## orthorhombic CsF5FrMn (No. 47), at the lattice parameters of FrRbMnF5
HSE06 results
remark: doubtful
electron effective mass: 6.26 m_0

## monoclinic C20H18 (No. 5)
rVV10 results
theoretical minimum direct energy gap: 3.029 eV